DFT results

According to r2SCAN, B20 rhenium monosilicide has a formation energy of -0.3 eV per atom. As measured, ReSi (P213) has a formation enthalpy of -52.7 kJ/mol (298 K). At the HSE06 level, cubic aluminium arsenide shows a formation energy of -0.6 eV per atom. Experimentally, it has a formation enthalpy of -116.3 kJ/mol, or -0.6027 eV/atom (zincblende, 300 K). According to r2SCAN, Mg<sub>3</sub>Os<sub>2</sub>P<sub>2</sub> (space group #63) has a formation energy of -0.3 eV per atom. At the r2SCAN+rVV10 level, Be<sub>2</sub>MgTe<sub>3</sub> (space group #36) shows a formation energy of -0.6 eV per atom. According to HSE06, ordered Sr<sub>0.75</sub>Ca<sub>0.25</sub>TiO<sub>3</sub> (space group #5) has a formation energy of -3.3 eV per atom. At the r2SCAN level, chalcopyrite magnesium silicon diphosphide (space group #122) shows a formation energy of -0.5 eV per atom. According to r2SCAN, Ru<sub>4</sub>U<sub>2</sub>Y<sub>3</sub> (space group #139) has a formation energy of -0.4 eV per atom. According to r2SCAN, ErInPd (space group #189) has a formation energy of -0.9 eV per atom. According to r2SCANh, AgCsN<sub>2</sub>O<sub>6</sub> (space group #12) has a formation energy of -0.7 eV per atom. At the r2SCAN+U level, FeMgMnO<sub>6</sub>Ta (space group #146) shows a formation energy of -2.6 eV per atom. At the r2SCAN level, inverse perovskite Ca3TlN shows a formation energy of -0.8 eV per atom. At the r2SCAN level, CaMnSe<sub>2</sub> (space group #166) shows a formation energy of -1.6 eV per atom. According to HSE06, La2Pt2O7 (space group Fd-3m) has a formation energy of -2.0 eV per atom. According to r2SCAN, ScVSi (space group P4/nmm) has a formation energy of -0.7 eV per atom. According to r2SCAN, Ba<sub>4</sub>In<sub>2</sub>Se<sub>5</sub>Te<sub>2</sub> (space group #44) has a formation energy of -1.6 eV per atom. At the HSE06 level, rutile FeF2 (space group P42/mnm) shows a formation energy of -2.6 eV per atom. Experimentally, it has a formation enthalpy of -711.3 kJ/mol (298 K). According to r2SCAN+rVV10, AuPt (space group #166) has a formation energy of 0.0 eV per atom. According to r2SCAN+rVV10, MgNa<sub>2</sub>Te<sub>2</sub> (space group #72) has a formation energy of -1.1 eV per atom. According to r2SCAN, Cu<sub>4</sub>MgSc<sub>3</sub> (space group #123) has a formation energy of -0.2 eV per atom. According to r2SCAN+rVV10, HgMg<sub>2</sub>S<sub>3</sub> (space group #43) has a formation energy of -1.2 eV per atom. At the r2SCAN level, tetragonal AgCoZr4 (space group P4/mmm) shows a formation energy of -0.2 eV per atom. According to r2SCAN, CaLaSi4 (space group I-4m2) has a formation energy of -0.6 eV per atom. At the r2SCAN+rVV10 level, PbSe<sub>4</sub>Sn<sub>3</sub> (space group #6) shows a formation energy of -0.5 eV per atom. According to r2SCAN, P<sub>2</sub>Pt<sub>6</sub>Sr (space group #205) has a formation energy of -0.7 eV per atom.